TiHfBiKO6 (space group No. 216); PBEsol (remark: doubtful); electron effective mass: 0.28 electron masses
GaAlN2 (space group No. 164); LDA (remark: doubtful: it includes the strain energy of another functional's geometry); formation energy: -1.0 eV per atom
CrCsSb2S7 (space group No. 5); HSE06; formation energy: -0.5 eV per atom
GeCl2F (space group No. 139); B1WC; calculated band gap: 2.1 eV
Ga5N4P (space group No. 119); MACE-MPA-0 (machine-learned potential); formation energy: -0.4 eV per atom
AgTeS2 (space group No. 31), +2% equibiaxial strain in (010); HSE06; calculated band gap: 0.0 eV
NiCuRb2Cl6 (space group No. 164), -1% equibiaxial strain in (0001); r²SCAN (remark: doubtful); magnetic moment: 0.3 μB per atom
Cu2Ag3Co (space group No. 12), magnetic moments in a 120° spiral; PBEsol; mean distance to the nearest neighbour: 2.568 Å
NiAs-type IrSn (space group P63/mmc), -0.75% biaxial strain in the (11-20) plane; PBEsol; calculated band gap: 0.0 eV
SnMn2ZnO6 (space group No. 146), NSP calculation; HSE06; calculated band gap: 1.6 eV
AlZr4N5 (space group No. 166); r²SCAN; density: 6.727 g/cm³; mean distance to the nearest neighbour: 2.217 Å; lattice constant a: 3.174 Å; lattice constant c: 39.20 Å; mean distance from the Al site to its 6 nearest neighbours: 2.140 Å
SnZnAgNaS4 (space group No. 82), +3% equibiaxial strain in (100); PET-OMAD-S (machine-learned potential); energy relative to the unstrained cell: 4.985 meV/atom; mean in-plane stress, positive in tension: 1.114 GPa
Sn4RhIr (space group No. 123); PBEsol; volume: 21 Å³ per atom
Sc4Te3Se (space group No. 65), +1.2% uniaxial strain parallel to [100]; TASK; density of states within about 0.2 eV of the Fermi level: 0.604 states/eV per atom
RuTiHf2 (space group No. 123); PBEsol; elastic constant C13: 104.8 GPa; elastic constant C33: 193.7 GPa; elastic constant C44: 72.56 GPa; Poisson's ratio (Hill average): 0.301; longitudinal speed of sound in a polycrystal: 4.469 km/s; transverse speed of sound in a polycrystal: 2.384 km/s
Al4Ga4P5As3 (space group No. 25); BLYP; calculated smallest direct gap: 1.477 eV
InAuCu4 (space group No. 12); vdW-DF-C09; density of states within about 0.2 eV of the Fermi level: 0.297 states/eV per atom
InWOBr4 (space group No. 12), -3% equibiaxial strain in (100); rev-vdW-DF2; longest distance from W to its first shell of neighbours: 1.847 Å; strain normal to the (100) plane: 2.106 %
W2C (space group P-31m); TM; volume: 12 Å³ per atom
Be2SnPbBi4 (space group I-4); PET-OMAD-S (machine-learned potential); volume: 31 Å³ per atom
Sc2Mg2O5 (space group No. 194); PBEsol; elastic constant C13: 76.33 GPa; elastic constant C33: 236.6 GPa; elastic constant C44: 50.90 GPa; Poisson's ratio (Hill average): 0.332; longitudinal speed of sound in a polycrystal: 8.157 km/s; transverse speed of sound in a polycrystal: 4.091 km/s
AuSr8N4 (space group No. 166), +2.4% shear deformation between [11-20] and [0001]; MACE-MPA-0 (machine-learned potential); energy relative to the unstrained cell: 0.548 meV/atom; shear stress: 0.253 GPa
C20H12N4NiS8 (space group No. 2), 1 GPa; HSE06+D3(BJ); largest spin moment on one atom: 0.262 μB
RhCo (space group No. 129); PBEsol; calculated band gap: 0.0 eV
MoCu (space group Pmma); PBEsol; density of states within about 0.2 eV of the Fermi level: 0.738 states/eV per atom; mean Fermi velocity: 3.776 10⁵ m/s
FeRu2Ti3 (space group No. 123); MS2; density of states within about 0.2 eV of the Fermi level: 0.228 states/eV per atom
In2AgF7 (space group No. 166), -1.5% uniaxial strain parallel to [0001]; r²SCAN; calculated smallest direct gap: 1.016 eV
SrMgZn2In2 (space group P-3m1); r2SCAN+SOC; formation energy: -0.3 eV per atom
Co2Cr (space group No. 62), in the unit cell of CrRh2; TM (remark: doubtful); magnetic moment: 0.0 μB per atom
PtHf3S7Se (space group No. 156); r2SCAN+D3(BJ); hole mass (harmonic mean over directions): 0.326 m_e; shear modulus (Hill average): 29.41 GPa; Young's modulus (Hill average): 71.71 GPa; elastic constant C11: 163.8 GPa; elastic constant C12: 35.09 GPa
O1-NiO2; MGGAC; calculated band gap: 1.7 eV
AlGa7N4P4 (space group No. 156), +2.25% shear deformation between [0001] and [11-20]; PET-OMat-S (machine-learned potential); energy relative to the unstrained cell: 1.227 meV/atom; shear stress: 1.092 GPa